DFT results

DFT (r2SCAN) run on tetragonal Ge3IrSr (I4mm), neutral iridium vacancy (V_{Ir}), calculated in a cell of 25 atoms finished: average outward relaxation of the first-neighbor shell around the defect = 0.040 Å, largest atomic shift in the host crystal = 0.179 Å
DFT (PBEsol) run on triclinic Al2As7GaIn4 (P1), neutral aluminum vacancy (V_{Al}) (site 1 of 2), calculated in a cell of 28 atoms finished: average outward relaxation of the first-neighbor shell around the defect = -0.309 Å, largest atomic shift in the host crystal = 0.457 Å
DFT (r2SCAN) run on tetragonal FeNi2Rh (P4/mmm), neutral rhodium vacancy (V_{Rh}), calculated in a cell of 32 atoms finished: average outward relaxation of the first-neighbor shell around the defect = -0.043 Å, largest atomic shift in the host crystal = 0.075 Å
hybrid DFT (HSE06) run on Sc2InAl2N5 (Imm2), neutral Sc-on-Al antisite (site 1 of 2), 50-atom cell finished: average outward relaxation of the first-neighbor shell around the defect = 0.088 Å, largest atomic shift in the host crystal = 0.109 Å
DFT (r2SCAN) run on tetragonal Ag2CaMg4 (P4_2/mnm), neutral magnesium vacancy (V_{Mg}), calculated in a cell of 28 atoms finished: average outward relaxation of the first-neighbor shell around the defect = -0.041 Å, largest atomic shift in the host crystal = 0.196 Å
r2SCAN+rVV10 run on hexagonal Mo3Se8V (P-6m2), neutral molybdenum vacancy (Vac_{Mo}) (site 1 of 2), calculated in a cell of 36 atoms finished: average outward relaxation of the first-neighbor shell around the defect = 0.003 Å, largest atomic shift in the host crystal = 0.054 Å
DFT (r2SCAN) run on InGa2AlSb4 (I-42m), neutral In-on-Al antisite, 32-atom cell finished: average outward relaxation of the first-neighbor shell around the defect = 0.117 Å, largest atomic shift in the host crystal = 0.117 Å
DFT (r2SCAN) run on tetragonal Al4Ir2NiPt (P4mm), neutral aluminum vacancy (V_{Al}) (next to 6 Al, 4 Ir and 4 Pt), calculated in a cell of 32 atoms finished: average outward relaxation of the first-neighbor shell around the defect = -0.032 Å, largest atomic shift in the host crystal = 0.122 Å